gaseous Al(N(CH3)2)3, partial pressure 10 Pa in 100 Pa of N2 by unimolecular rate theory on r2SCAN-D4//PBE0-D3(BJ) (remark: the same calculation in ωB97M-V missed its lab check on main-group rates; the vapour is mostly oligomers, which may decompose faster; faster routes may be missing) → log10 of the total one-step unimolecular decomposition rate by way of monomers in s⁻¹ (100 °C) -16.1, log10 of the total one-step unimolecular decomposition rate by way of monomers in s⁻¹ (200 °C) -8.3, log10 of the total one-step unimolecular decomposition rate by way of monomers in s⁻¹ (300 °C) -3.2, log10 of the total one-step unimolecular decomposition rate by way of monomers in s⁻¹ (400 °C) 0.4, temperature at which the total one-step unimolecular decomposition rate by way of monomers reaches 0.01 s⁻¹ 330 °C
gaseous BH3, partial pressure 10 Pa in 100 Pa of N2 by unimolecular rate theory on ωB97M-V//PBE0-D3(BJ) (remark: this method missed its lab check on main-group rates; the vapour is mostly oligomers, which may decompose faster; faster routes may be missing) → log10 of the total one-step unimolecular decomposition rate by way of monomers in s⁻¹ (100 °C) -44.9, log10 of the total one-step unimolecular decomposition rate by way of monomers in s⁻¹ (200 °C) -31.9, log10 of the total one-step unimolecular decomposition rate by way of monomers in s⁻¹ (300 °C) -23.5, log10 of the total one-step unimolecular decomposition rate by way of monomers in s⁻¹ (400 °C) -17.6